Computed values

SnHf3O8 (P-43m)
functional: r²SCAN
modulus of rigidity (Hill average): 47.81 GPa
polycrystalline Young's modulus (Hill): 134.7 GPa
C11: 353.4 GPa
C12: 191.6 GPa
C44: 33.12 GPa

LaCuO2 (P63/mmc)
functional: WC
modulus of rigidity (Hill average): 28.07 GPa
polycrystalline Young's modulus (Hill): 77.87 GPa
C11: 169.8 GPa
C12: 74.36 GPa
C13: 84.47 GPa

Ag3Ni (P4/mmm)
functional: EAM (force field)
modulus of rigidity (Hill average): 36.08 GPa
polycrystalline Young's modulus (Hill): 97.64 GPa
C11: 174.3 GPa
C12: 65.05 GPa
C13: 97.55 GPa
C33: 130.0 GPa

AlIn2Ir3 (P4/mmm)
functional: PET-OMAD-S (machine-learned potential)
modulus of rigidity (Hill average): 77.94 GPa
polycrystalline Young's modulus (Hill): 206.7 GPa
C11: 327.4 GPa
C12: 107.1 GPa
C13: 164.0 GPa
C33: 254.7 GPa

GaInSSe (Pmn2_1)
functional: PET-MAD-S 1.6 (machine-learned potential)
remark: doubtful: it relaxed to a cell whose proportions differ from the given one's by over 8%
modulus of rigidity (Hill average): 16.57 GPa
polycrystalline Young's modulus (Hill): 39.93 GPa
Poisson's ratio νH in the Hill approximation: 0.205
longitudinal wave speed cL in a polycrystal: 3.009 km s⁻¹
transverse wave speed cT in a polycrystalline solid: 1.832 km s⁻¹
Debye temperature derived from elastic moduli: 206.4 K

Li4Cs2Br3Cl3 (I222)
functional: PBEsol
modulus of rigidity (Hill average): 9.18 GPa
polycrystalline Young's modulus (Hill): 23.95 GPa
ω_max(Γ) of the simulation cell: 383.4 1/cm
alloy formation enthalpy from the P-4m2 parent compounds CsLi2Br3 and CsLi2Cl3: 3.790 meV/atom
Poisson's ratio νH in the Hill approximation: 0.304
longitudinal wave speed cL in a polycrystal: 3.140 km s⁻¹

Cd3Zn3O2Te4 (Cm)
functional: MACE-MPA-0 (machine-learned potential)
modulus of rigidity (Hill average): 9.20 GPa
polycrystalline Young's modulus (Hill): 25.15 GPa
Poisson's ratio νH in the Hill approximation: 0.366
longitudinal wave speed cL in a polycrystal: 2.788 km s⁻¹
transverse wave speed cT in a polycrystalline solid: 1.281 km s⁻¹
Debye temperature derived from elastic moduli: 144.1 K

InCuSiSe4 (I-4)
functional: MACE-MPA-0 (machine-learned potential)
modulus of rigidity (Hill average): 15.95 GPa
polycrystalline Young's modulus (Hill): 41.08 GPa
C11: 48.46 GPa
C12: 17.62 GPa
C13: 28.60 GPa
C33: 44.74 GPa

AlZnMgCa (F-43m)
functional: PET-MAD-S 1.6 (machine-learned potential)
modulus of rigidity (Hill average): 20.46 GPa
polycrystalline Young's modulus (Hill): 52.85 GPa
C11: 59.17 GPa
C12: 33.72 GPa
C44: 28.14 GPa
Poisson's ratio νH in the Hill approximation: 0.291

TaCsOBrF3 (P1)
functional: rVV10
modulus of rigidity (Hill average): 8.64 GPa
polycrystalline Young's modulus (Hill): 22.37 GPa
Poisson's ratio νH in the Hill approximation: 0.294
longitudinal wave speed cL in a polycrystal: 2.439 km s⁻¹
transverse wave speed cT in a polycrystalline solid: 1.317 km s⁻¹

AgAl3Sc2Se8 (Imm2)
functional: PET-MAD-S 1.6 (machine-learned potential)
modulus of rigidity (Hill average): 21.40 GPa
polycrystalline Young's modulus (Hill): 57.91 GPa
ω_max(Γ) of the simulation cell: 346.7 1/cm
alloy formation enthalpy from the F-43m parent compounds Sc5AgSe8 and Al5AgSe8: 16.31 meV/atom
Poisson's ratio νH in the Hill approximation: 0.353
longitudinal wave speed cL in a polycrystal: 4.498 km s⁻¹

Hf4O (Pm-3m)
functional: MACE-MPA-0 (machine-learned potential)
modulus of rigidity (Hill average): 54.48 GPa
polycrystalline Young's modulus (Hill): 144.9 GPa
C11: 182.3 GPa
C12: 121.5 GPa
C44: 80.45 GPa
Poisson's ratio νH in the Hill approximation: 0.330

PuCs2Br3Cl3 (P1)
functional: PET-OMat-S (machine-learned potential)
modulus of rigidity (Hill average): 2.50 GPa
polycrystalline Young's modulus (Hill): 6.75 GPa
ω_max(Γ) of the simulation cell: 261.1 1/cm
alloy formation enthalpy from the P-3m1 parent compounds Cs2PuCl6 and Cs2PuBr6: 2.396 meV/atom
Poisson's ratio νH in the Hill approximation: 0.349
longitudinal wave speed cL in a polycrystal: 1.617 km s⁻¹

GaTlCs2Se6 (Cm)
functional: PET-OMat-S (machine-learned potential)
modulus of rigidity (Hill average): 4.32 GPa
polycrystalline Young's modulus (Hill): 11.69 GPa
Poisson's ratio νH in the Hill approximation: 0.351
longitudinal wave speed cL in a polycrystal: 2.023 km s⁻¹
transverse wave speed cT in a polycrystalline solid: 0.969 km s⁻¹
Debye temperature derived from elastic moduli: 97.75 K

CuAuTiMg (F-43m)
functional: PET-MAD-S 1.6 (machine-learned potential)
modulus of rigidity (Hill average): 31.53 GPa
polycrystalline Young's modulus (Hill): 85.67 GPa
C11: 116.1 GPa
C12: 93.47 GPa
C44: 60.77 GPa
Poisson's ratio νH in the Hill approximation: 0.359

Ga2Zn4Eu5Ca (I4/mmm)
functional: PET-OMat-S (machine-learned potential)
modulus of rigidity (Hill average): 23.42 GPa
polycrystalline Young's modulus (Hill): 56.82 GPa
ω_max(Γ) of the simulation cell: 155.7 1/cm
alloy formation enthalpy from the P4/mmm parent compounds Ca3Zn2Ga and Eu3Zn2Ga: 0.426 meV/atom
Poisson's ratio νH in the Hill approximation: 0.213
longitudinal wave speed cL in a polycrystal: 3.185 km s⁻¹

Sr2MgH6 (P-3m1)
functional: PBEsol
modulus of rigidity (Hill average): 40.74 GPa
polycrystalline Young's modulus (Hill): 95.49 GPa
C11: 101.8 GPa
C12: 15.48 GPa
C13: 26.12 GPa

NiVEuAs2 (I-4m2)
functional: MACE-MPA-0 (machine-learned potential)
remark: doubtful: it relaxed to a cell whose proportions differ from the given one's by over 8%
modulus of rigidity (Hill average): 21.39 GPa
polycrystalline Young's modulus (Hill): 57.85 GPa
C11: 110.9 GPa
C12: 70.37 GPa
C13: 52.30 GPa
C33: 61.77 GPa

In2AlIr3Ru3Zr3 (Imm2)
functional: MACE-MPA-0 (machine-learned potential)
modulus of rigidity (Hill average): 76.41 GPa
polycrystalline Young's modulus (Hill): 202.8 GPa
ω_max(Γ) of the simulation cell: 278.6 1/cm
alloy formation enthalpy from the F-43m parent compounds ZrRuIrAl and ZrRuIrIn: 5.238 meV/atom
Poisson's ratio νH in the Hill approximation: 0.327
longitudinal wave speed cL in a polycrystal: 5.041 km s⁻¹

Al3AuCa3Ge2 (P-62m)
functional: PET-OMat-S (machine-learned potential)
modulus of rigidity (Hill average): 49.91 GPa
polycrystalline Young's modulus (Hill): 117.9 GPa
C11: 115.4 GPa
C12: 30.67 GPa
C13: 31.96 GPa
C33: 137.6 GPa

Hg2Mg2SeTe3 (P3m1)
functional: PBEsol
modulus of rigidity (Hill average): 11.74 GPa
polycrystalline Young's modulus (Hill): 32.10 GPa
C11: 57.11 GPa
C12: 34.57 GPa
C13: 28.09 GPa
C33: 65.53 GPa

Ca2WSe5 (C2)
functional: PET-OMAD-S (machine-learned potential)
modulus of rigidity (Hill average): 7.48 GPa
polycrystalline Young's modulus (Hill): 20.30 GPa
Poisson's ratio νH in the Hill approximation: 0.358
longitudinal wave speed cL in a polycrystal: 2.671 km s⁻¹
transverse wave speed cT in a polycrystalline solid: 1.256 km s⁻¹
Debye temperature derived from elastic moduli: 137.2 K

AgPt4Sr (F-43m)
functional: PET-OMAD-S (machine-learned potential)
modulus of rigidity (Hill average): 65.66 GPa
polycrystalline Young's modulus (Hill): 172.2 GPa
C11: 224.1 GPa
C12: 116.1 GPa
C44: 74.84 GPa
ω_max(Γ) of the simulation cell: 233.5 1/cm

SnIn2SrO6 (R3)
functional: SevenNet-l3i5 (machine-learned potential)
modulus of rigidity (Hill average): 49.08 GPa
polycrystalline Young's modulus (Hill): 130.4 GPa
C11: 216.0 GPa
C12: 114.7 GPa
C13: 79.98 GPa
C33: 174.6 GPa

Y2Si3N6 (C2/m)
functional: PBEsol
modulus of rigidity (Hill average): 81.07 GPa
polycrystalline Young's modulus (Hill): 205.0 GPa
ω_max(Γ) of the simulation cell: 967.4 1/cm
Poisson's ratio νH in the Hill approximation: 0.264
longitudinal wave speed cL in a polycrystal: 7.740 km s⁻¹
transverse wave speed cT in a polycrystalline solid: 4.381 km s⁻¹

OsFrF6 (R-3m)
functional: PBEsol
modulus of rigidity (Hill average): 5.14 GPa
polycrystalline Young's modulus (Hill): 13.56 GPa
C11: 23.06 GPa
C12: 9.46 GPa
C13: 5.43 GPa
C33: 25.46 GPa

cadmium diarsenide (I4_122), at 1.5 GPa
functional: PET-OMAD-S (machine-learned potential)
modulus of rigidity (Hill average): 18.68 GPa
polycrystalline Young's modulus (Hill): 49.66 GPa
C11: 52.28 GPa
C12: 41.22 GPa
C13: 43.21 GPa
C33: 92.24 GPa

PtNiTa6 (Pm-3)
functional: HSE06
modulus of rigidity (Hill average): 110.0 GPa
polycrystalline Young's modulus (Hill): 284.6 GPa
ω_max(Γ) of the simulation cell: 278.9 1/cm
alloy formation enthalpy from the Pm-3n parent compounds Ta3Pt and Ta3Ni: -3.425 meV/atom
Poisson's ratio νH in the Hill approximation: 0.294
longitudinal wave speed cL in a polycrystal: 4.762 km s⁻¹

FeV5 (Cmmm)
functional: MACE-MPA-0 (machine-learned potential)
modulus of rigidity (Hill average): 68.60 GPa
polycrystalline Young's modulus (Hill): 186.5 GPa
Poisson's ratio νH in the Hill approximation: 0.360
longitudinal wave speed cL in a polycrystal: 6.843 km s⁻¹
transverse wave speed cT in a polycrystalline solid: 3.204 km s⁻¹
Debye temperature derived from elastic moduli: 458.4 K

AlGaLi2Se2S2 (C2)
functional: PBEsol
modulus of rigidity (Hill average): 19.26 GPa
polycrystalline Young's modulus (Hill): 50.72 GPa
Poisson's ratio νH in the Hill approximation: 0.317
longitudinal wave speed cL in a polycrystal: 4.666 km s⁻¹
transverse wave speed cT in a polycrystalline solid: 2.416 km s⁻¹

GaAgSiSe4 (I-4)
functional: PBEsol
modulus of rigidity (Hill average): 17.71 GPa
polycrystalline Young's modulus (Hill): 45.69 GPa
C11: 54.75 GPa
C12: 19.11 GPa
C13: 32.25 GPa

SnHgCs2Te4 (I-42m)
functional: PET-OMAD-S (machine-learned potential)
modulus of rigidity (Hill average): 8.51 GPa
polycrystalline Young's modulus (Hill): 21.58 GPa
C11: 28.78 GPa
C12: 8.46 GPa
C13: 6.47 GPa
C33: 39.75 GPa